Computed values

Q: What does r2SCAN meta-GGA give for tetragonal ordered Ba0.5Sr0.5La2ZnO5 (No. 97)?
A: The lowest Γ-point phonon frequency excluding acoustic modes (imaginary reported as negative) is 46.25 cm^-1, the orientationally averaged electronic relative permittivity ε_r,∞ is 4.398, the static refractive index n(0) averaged over directions is 2.097 and the birefringence Δn (n_e − n_o) is -0.037.

Q: What does DFT-LDA give for Ga5Al2PAs6 (R3m)?
A: The volume per atom is 22 Å³ per atom.

Task: estimate the r2SCAN meta-GGA result for TeI3 (Cm).
Answer: theoretical band gap 1.5 eV

Task: estimate the DFT-LDA result for orthorhombic AuAs (No. 63).
Answer: density of states within about 0.2 eV of the Fermi energy 0.365 states/eV per atom and average v_F 6.434 10⁵ m/s

Q: What does PET-OMAD-S (machine-learned potential) give for pyrite-type RuS2 (Pa-3) (at 3 GPa)?
A: The shear modulus (VRH average) is 123.5 GPa, the E_Hill is 304.9 GPa, the elastic stiffness constant C11 is 425.0 GPa, the elastic stiffness constant C12 is 74.37 GPa, the elastic stiffness constant C44 is 97.38 GPa and the Poisson's ratio (Hill) is 0.234.

Q: What does DFT-LDA give for CaPtAl (P4/nmm)?
A: The theoretical band gap is 0.0 eV.

Q: What does r2SCAN meta-GGA give for cubic lithium hexafluorotantalate (No. 225)?
A: The volume per atom is 15 Å³ per atom.

Q: What does DFT (PBEsol) give for orthorhombic ordered Zn0.5Hg0.5S (No. 31) (+1.5% biaxial strain in the (001) plane)?
A: The lowest Γ-point phonon frequency excluding acoustic modes (imaginary reported as negative) is 18.76 cm^-1.

Q: What does HSE06 hybrid DFT give for monoclinic gallium(III) telluride (No. 9)?
A: The theoretical band gap is 1.5 eV.
When Ga2Te3 (sphalerite, F-43m) is measured, the band gap is 1.35 eV (298 K).

Q: What does r2SCAN meta-GGA give for orthorhombic ordered Cd0.25Zn0.75Te0.25S0.75 (No. 38)?
A: The orientationally averaged effective hole mass (harmonic average) is 0.322 m_0 and the enthalpy of mixing ΔH_mix from the Amm2 end members CdZn3S4 and CdZn3Te4 is 89.99 meV/atom.

Q: What does r2SCAN meta-GGA give for Y2SH4 (R-3m)?
A: The D_calc is 4.263 g/cm³, the mean nearest-neighbour (NN) spacing is 2.273 Å, the a-axis length is 3.718 Å, the lattice parameter c is 20.88 Å and the avg. NN distance at the Y site (7 neighbors) is 2.256 Å.

Q: What does DFT (PBEsol) give for L12 Ni3Ge?
A: The density of states within about 0.2 eV of the Fermi energy is 0.589 states/eV per atom and the average v_F is 1.440 10⁵ m/s.

Task: estimate the r2SCAN meta-GGA result for tetragonal Sc3ZnAl2 (No. 123) (-1.5% biaxial strain in the (110) plane) (remark: without LO-TO splitting).
Answer: highest optical phonon frequency at Γ 303 cm^-1

Task: estimate the r2SCAN+rVV10 result for IrNi3 (Pm-3m).
Answer: volume per atom 11 Å³ per atom

Q: What does DFT (PBEsol) give for tetragonal bismuth oxyselenide (No. 139) (+1.5% uniaxial strain along [001], other dimensions held)?
A: The mean nearest-neighbour (NN) spacing is 2.512 Å, the shortest Se–neighbor distance in the first coordination shell is 3.281 Å and the longest Se–X distance (X = first-shell neighbor) is 3.874 Å.

Task: estimate the MS-PBEl result for L12 TiPt3 (at 12 GPa).
Answer: density of states within about 0.2 eV of the Fermi energy 0.324 states/eV per atom and average v_F 3.188 10⁵ m/s